First-principles data

According to ωB97M-V//ωB97X-D3(BJ), gaseous Al(CF3)Cl (name: chloro(trifluoromethyl)aluminium) has an Al 3s component of the MO emptied upon vertical ionization of 38 %, an Al 3p component of the MO emptied upon vertical ionization of 28 %, a Cl 3p component of the MO emptied upon vertical ionization of 11 %, a C 2p component of the MO emptied upon vertical ionization of 5 %, a F 2p component of the MO emptied upon vertical ionization of 5 % and a C 2s component of the MO emptied upon vertical ionization of 4 %.
According to PBEsol ΔSCF on r2SCAN+rVV10 geometries, a C atom (in C5H7O2; bonded to O and 2 C; one of 2 alike) of reacted acetylacetone (enol) (split into C5H7O2 (on Si) and H (on O)) on dehydrated amorphous SiO2 with strained, exposed Si sites and 1.4 free OH/nm² (surface coverage 0.69 nm⁻²) (remark: its lab check passed, but had no case like this; one small patch, and a learned potential made the glass; the surface is metastable, as it has a lower form; other products may be lower; less sure, as electrons probably drifted into a level that the hole pulls down) has a C 1s core-electron binding energy (CEBE) from the adsorbate-free substrate's vacuum level on a scale anchored to one measured line of 293.49 eV.
At the DFT (r2SCAN) level, fcc Rh Σ11 (113)[1-10] symmetric tilt grain boundary containing Si solute (Rh-site substitution at the loosest site, GB area per solute 0.84 nm²) (remark: this method missed its lab check) shows an energy of the segregated solute minus that of the solute on a substitutional site in bulk Rh of 0.15 eV.
According to PBE0-D3(BJ)//ωB97X-D3(BJ), the gas-phase ion-pair process e⁻ + PdO(OH) → PdO⁺ + OH⁻ + e⁻ (remark: not checked against measurements) has a thermodynamic energy threshold E_thr at 0 K of 10.01 eV.
At the HSE06 on r2SCAN geometries level, a Ga atom (bonded to 5 O; 3.74 Å from the defect) at interstitial H (charge -1; as a hydroxyl; nearest metals Zn at 2.5 Å, Ga at 2.5 Å, In at 2.7 Å, In at 2.8 Å and Ga at 3.0 Å) in amorphous mixed oxide of indium, gallium and zinc in the atomic proportions 3:2:1 (remark: such values missed their lab check; a learned potential made the glass; metals trap two of the electrons, and in HSE06 such forms are almost never as stable as charge +1) shows a quadrupole interaction constant C_Q of the ⁷¹Ga nucleus of -12.9 MHz.
At the r2SCAN+rVV10 level, the reaction Si-CH3 + HF → Si-F + CH4 of one molecule with one Si-CH3 bond in hydrogenated amorphous silicon carbonitride (SiCN:H) with 39% H (modelled as Si36N22C28H54) (at one 1.87 Å bond picked as typical, with the attacked Si bonded to 2 N and 2 C, and the leaving C to 3 H and 1 Si at angles of 107°, 111° and 115° to the bond, in the product) (remark: the glass is a bond-switching model) shows a separation between the Si under attack and the incoming molecule's F of 1.61 Å.
According to PBE0-D3(BJ), the gas-phase reaction W(CO)5(NCMe) → W(CO)4(NCMe) + CO (NCMe: acetonitrile) has an interatomic distance from tungsten to the carbon atom of the leaving ligand in the reactant of 2.039 Å, a total Wiberg-Mayer bond order to the leaving ligand of 0.85, a relaxed force constant of the dissociating bond of 242 N/m, a sum of Bader atomic charges over the leaving ligand in the reactant of -0.30 e and a De (frozen fragment geometries) of 219 kJ mol⁻¹.
At the HSE06 (partly with r2SCAN force constants) + T-matrix and Boltzmann transport level, a vacant O lattice site in m-HfO2 (O site with CN = 4, defect charge +2, N_def = 1e20 cm⁻³, excl. free-carrier scattering, axis order a < b < c) (remark: the same calculation in r2SCAN missed its lab check on dopants that give free carriers; the defect's scattering is probably a little low; the host's anharmonic force constants fit less well than usual; a lower structure may have been missed; this charge state may not be the stable one) shows a lattice thermal conductivity along the a axis at 300 K of 10.6 W/(m K), a κL along b at 300 K of 10.7 W/(m K) and a lattice thermal conductivity κL along c* at 300 K of 9.01 W/(m K).
At the one-shot HSE06 on r2SCAN+rVV10 orbitals and geometries level, a substrate-free ZrO2 film 8 cation layers thick, cut parallel to the (100) plane of the tetragonal P42/nmc crystal (indexed using lattice constants 3.6 × 3.6 × 5.2 Å, O-to-N exchange, 1 × (3 O out, 2 N in) per face per lateral cell of 37 Å²) (remark: not checked against measurements; it may have no barrier to the lower form; only metastable; the k-mesh can miss a band edge) shows an E_vac − E_CBM(bulk) averaged over both faces of 1.35 eV.
According to scalar-relativistic r2SCAN, the Sr–Ta pair (neutral atoms, isolated) (different orbitals for different spins, lowest state found) has a ⟨S²⟩(R = 1.4 Å) of 3.76, a ⟨S²⟩(R = 1.5 Å) of 3.77, a ⟨S²⟩(R = 1.6 Å) of 3.78, a ⟨S²⟩(R = 1.8 Å) of 8.78, a ⟨S²⟩(R = 2 Å) of 8.82 and a ⟨S²⟩(R = 2.2 Å) of 8.91.
According to r2SCAN-D4//ωB97X-D3(BJ), the gas-phase dissociation Zr(NMe2)2(OH) → Zr(NMe2)(OH) + NMe2 (remark: not checked against measurements; a ground state's spin is unsure) has a bond strength (BDE, 0 K) of 3.84 eV.
At the HSE06 on r2SCAN geometries level, an H on metal at an O vacancy holding two H (charge +2) in amorphous In-Zn oxide (In:Zn = 1:1) (remark: such values missed their lab check, which had only other elements; a learned potential made the glass; some sites aren't minima in HSE06) shows an unsigned quadrupolar coupling C_Q of the ²H nucleus, average of 4 sites of 0.043 MHz, a ²H nuclear quadrupole coupling constant C_Q (absolute value, minimum over 4 sites) of 0.038 MHz, an upper end of the range of ²H C_Q magnitudes at 4 sites of 0.050 MHz and a 1σ scatter of absolute ²H C_Q values over 4 sites of 0.006 MHz.
At the rev-vdW-DF2 level, atomic oxygen overlayer on the tungsten (110) surface (periodic surface cell of 1.14 square nanometres) (remark: the surface itself rearranges; lies above a mixture of thinner and denser layers in rev-vdW-DF2) shows a mean reaction energy per adsorbate for forming the adlayer from O2(g), at 17.6 nm⁻² of -3.47 eV.
According to rev-vdW-DF2, the reaction IrCp(CO)2(g) + 5 NH3(g) → Ir(s) + 5 HCN(g) + 2 CO(g) + 15/2 H2(g) (remark: this method missed its lab check, putting depositions too far uphill) has a ΔE_rxn (electronic) of 11.22 eV, a Gibbs free energy change at 200 °C for gaseous reactants and products each at 1 bar of 3.89 eV, a Gibbs free energy change at 300 °C for gaseous reactants and products each at 1 bar of 2.74 eV and a Gibbs free energy change at 400 °C for gaseous reactants and products each at 1 bar of 1.58 eV.
At the HSE06 on r2SCAN geometries level, an O atom (neighbours Zn at 1.90 Å (which has 3 O), In at 2.18 Å (5 O), In at 2.20 Å (5 O), In at 2.39 Å (6 O); 2.73 Å from the defect) at interstitial H (charge 0; as H on metal; nearest metals Zn at 1.7 Å, Zn at 1.8 Å, Ga at 2.9 Å, In at 3.0 Å and Zn at 3.1 Å) in amorphous mixed oxide of indium, gallium and zinc in the atomic proportions 5:1:6 (remark: a learned potential made the glass; the structure isn't a minimum in HSE06; this form is never the stable one in HSE06) shows a ¹⁷O Fermi contact term of -5.0 MHz, a ¹⁷O hyperfine coupling Axx (smallest-magnitude principal value) of 14.1 MHz, a ¹⁷O hyperfine tensor eigenvalue of second-largest magnitude of 14.2 MHz and a ¹⁷O hyperfine tensor eigenvalue of greatest magnitude of -43.2 MHz.
At the r2SCAN+rVV10 level, calcium-doped ZrO2 in the polar Pca2_1 phase, Ca on 3.12% of cation sites with compensating V_O on 1.56% of O sites ((001) film with εxx = εyy = 0% in the film plane, one Zr31CaO63 SQS supercell, all polar units switched together via the tetragonal phase) shows a cell volume per cation at the saddle point of 34.10 Å³ and a calculated band gap (at the transition state) of 4.27 eV.
At the ωB97M-V/SMD//B3LYP-D4 level, the second intermediate in the aqueous cleavage of the Si-O bond of Si(OSiH3)2F-OSiH3 (a cluster model of SiO2) by water (helped by NH3) (3 further explicit waters, etchant at 1 mol/L, associative path; at this point: adduct) shows a Wiberg bond index (WBI) for the Si-O bond to the departing group of 0.69, an IAO partial charge of the central Si of 1.91 e and an IAO charge on the leaving O of -1.02 e.
At the DFT-LDA level, lanthanum and tantalum co-doped Hf0.5Zr0.5O2, monoclinic P21/c polymorph, 12.5% and 12.5% of cation sites respectively (zero stress, one Hf12Zr12La4Ta4O64 special quasirandom structure (SQS)) shows a mean strain-clamped static permittivity, electronic plus ionic of 20.9, a minimum principal value of the static relative permittivity tensor at fixed strain of 16.7, a median principal value of the static relative permittivity tensor, constant strain of 21.9 and a maximum principal static dielectric constant, strain-clamped of 24.2.
According to r2SCAN+rVV10, aluminum-doped ZrO2 in the polar Pca2_1 phase, Al on 6.25% of cation sites with compensating V_O on 1.56% of O sites (on a (111) polar-phase template at +2% epitaxial strain, in its own energetically favored orientation, one Zr30Al2O63 quasirandom configuration) (remark: the best-oriented polar phase is strongly distorted) has an ECN(Al) of 5.1, a mean Al bond length of 1.914 Å, an ECN(Zr) of 6.4, a mean Zr bond length of 2.139 Å, an ECN(O) of 3.2 and a mean O bond length of 2.122 Å.
According to r2SCAN+rVV10, BuSH adsorbed on Si(100)-(2×1), with one Cl on each dimer atom (intact molecule, surface coverage 0.85 nm^-2) has a net Bader charge of the adsorbate of 0.01 e and a change in vacuum level on adsorption of 0.01 eV.
At the harmonic transition-state theory on optB88-vdW//rev-vdW-DF2 level, the fragmentation of surface-bound Ti(cyclo[CCHCHCHCH]) into Ti and cyclo[CCHCHCHCH] adsorbates on aluminum-terminated Al3Ti(110) (remark: the same calculation in rev-vdW-DF2 missed its lab check on barriers) shows a log₁₀ of the forward rate constant kf (s⁻¹) at 200 °C of -7.1, a log₁₀ of the forward rate constant kf (s⁻¹) at 300 °C of -3.5, a log₁₀ of the forward rate constant kf (s⁻¹) at 400 °C of -0.9 and a 300 °C reverse rate constant per site at unit coverages, log10(k/s⁻¹) of 11.4.
According to r2SCAN+rVV10, the P21/c monoclinic phase of Hf0.5Zr0.5O2 with Er dopants at 6.25% of cation sites and charge-neutralizing O vacancies at 1.56% of sites (on a (001) polar-phase template at +2% epitaxial strain, in its own energetically favored orientation, one Hf15Zr15Er2O63 quasirandom configuration) has a mean qB(Er) of 2.21 e, a mean qB(Hf) of 2.72 e, a mean qB(Zr) of 2.68 e and a mean qB(O) of -1.36 e.
According to r2SCAN+rVV10, W-for-Te substitution in a freestanding 2H-phase WTe2 monolayer (remark: such values missed their lab check) has a (0/+) donor level above the valence band of 0.34 eV, a (0/+) donor level below the conduction band of 0.84 eV, a CTL (+1/0) w.r.t. vacuum of -4.54 eV, a (-/0) acceptor level above the valence band of 0.84 eV, a (-/0) acceptor level below the conduction band of 0.34 eV and a CTL (0/-1) w.r.t. vacuum of -4.04 eV.
At the r2SCAN-D4//ωB97X-D3(BJ) level, the gas-phase dissociative ionization e⁻ + CH2FCH=CH2 → C2H3⁺ + CH2F + 2 e⁻ (parent molecule: 3-fluoropropene) shows a thermodynamic energy threshold E_thr at 0 K of 12.74 eV.
At the LAK on r2SCAN geometries level, a Ga atom (bonded to 4 O; 2.93 Å from the defect) at an O vacancy (charge +2; the missing O was bonded to 2 Ga and 1 Zn; nearest metals Zn at 1.9 Å, Ga at 2.2 Å, Zn at 2.5 Å, Zn at 2.6 Å and Ga at 2.9 Å) in amorphous mixed oxide of indium, gallium and zinc in the atomic proportions 1:1:2 (remark: such values missed their lab check; a learned potential made the glass; includes a lasting rearrangement of the glass) shows a quadrupole interaction constant C_Q of the ⁷¹Ga nucleus of -11.2 MHz.
At the DFT (r2SCAN) level, a Ga atom (bonded to 6 O; 2.38 Å from the defect) at interstitial H (charge -1; as a hydroxyl; nearest metals Ga at 2.3 Å, Ga at 2.4 Å, In at 2.6 Å, Ga at 2.8 Å and Ga at 3.0 Å) in a-InGaO (In:Ga = 1:5) (remark: not checked against measurements; a learned potential made the glass; metals trap two of the electrons, and in HSE06 such forms are almost never as stable as charge +1; without the cell's charged background, about 0.2 eV higher per unit of positive charge; with the core hole its sign may differ) shows a ΔEB(Ga 1s, initial state) with respect to the pristine-film Ga average of -0.47 eV and an initial-state chemical shift of the Ga 1s XPS binding energy from the same atom's defect-free value of -0.08 eV.
At the LC-ωPBE-D3(BJ)/SMD//B3LYP-D4 level, the aqueous cleavage of the Hf-O bond of Hf(OH)2F-OHf(OH)3 (a cluster model of HfO2) by H2O2 (keeping its O-O bond) (3 further explicit waters, etchant at 1 mol/L, an alternative to the lowest path found, a path on which the metal first binds the new group) (remark: this method missed its lab check; rough, as a constrained structure stands in for a saddle; the metal has fewer neighbors than in many solids, so may react far more easily than its film; the metal may hold too few waters; ωB97M-V's barriers on metals are below measured ones; forms with a further bridge, which can be much lower, were left out) shows a ΔG‡ at 25 °C (maximum rise in G from the reactants or any prior minimum) of 56.8 kJ mol⁻¹.
At the harmonic transition-state theory on r2SCAN+rVV10//rev-vdW-DF2 level, the decomposition of surface-bound CH3C(O)2N to surface-bound CH3C(O)N and oxygen adatom on Cu(111) (remark: the same calculation in rev-vdW-DF2 missed its lab check on barriers) shows a log₁₀ of the forward rate constant kf (s⁻¹) at 200 °C of 12.2, a log₁₀ of the forward rate constant kf (s⁻¹) at 300 °C of 12.4, a log₁₀ of the forward rate constant kf (s⁻¹) at 400 °C of 12.5 and a 300 °C reverse rate constant per site at unit coverages, log10(k/s⁻¹) of -0.6.
According to DFT (r2SCAN), a Ge DB backed by three Ge atoms near the Ge(001)/GeO2 interface (0.9 Å into the Ge from interface 1, total charge 0, reaction: Ge• + HF → Ge-F + H) (remark: one path at one site in one model; a route with other bond changes is lower; may include a change elsewhere in the stack; the end is hardly a minimum; only H's modes are counted; not checked against measurements) has a zero-point energy of the transition state minus that of the reactant state, with hydrogen of -0.253 eV, a zero-point energy of the transition state minus that of the reactant state, with deuterium of -0.179 eV, a ΔZPE‡_rev (H) of -0.009 eV, a change in reverse barrier height due to zero-point energy, D case of -0.006 eV, a ZPE correction to ΔE_rxn with ordinary hydrogen (protium) of -0.243 eV and a ΔE_ZPE (reaction, D) of -0.172 eV.
At the LAK on r2SCAN geometries level, an H atom (of a hydroxyl; nearest O at 0.966 and 2.62 Å; its O has Zn at 2.05 Å (which has 4 O), In at 2.22 Å (5 O), In at 2.25 Å (6 O)) at interstitial H (charge +1; as a hydroxyl; nearest metals Zn at 2.5 Å, In at 2.8 Å, In at 2.8 Å, Ga at 3.0 Å and In at 3.1 Å) in amorphous InGaZnO4 quenched at 270 K/ps (remark: such values missed their lab check, which had only other elements; a learned potential made the glass) shows a ²H QCC (C_Q) of 0.302 MHz and an asymmetry ηQ of the quadrupole coupling tensor of 0.02.
At the r2SCAN+rVV10//rev-vdW-DF2 level, the reaction CO2* → CO* + O* on Si-terminated tetragonal MoSi2(112) precovered with 12.1 O per nm² (1.24 nm² cell) (remark: not checked against measurements; the surface itself rearranges; the layer rearranges into a higher form than its reference, and a lower one may exist; the layer has a lower arrangement that the search missed; may include a further rebuilding of the surface) shows a reaction energy E_rxn, non-interacting separate adsorbates of -0.99 eV.
According to rev-vdW-DF2 + harmonic transition-state theory, outward diffusion of H at the Si-terminated tetragonal WSi2(112) surface (the most weakly bound atom of an adsorbed layer of 9.7 H atoms/nm² (8 per cell), with the others left on the surface, from its most stable site 2.15 to 4.3 Å deep to that up to 2.15 Å deep, no tunneling) (remark: not checked against measurements) has a log10 k (k in s⁻¹) at 200 °C of 13.0, a log10 k (k in s⁻¹) at 300 °C of 13.1 and a log10 k (k in s⁻¹) at 400 °C of 13.1.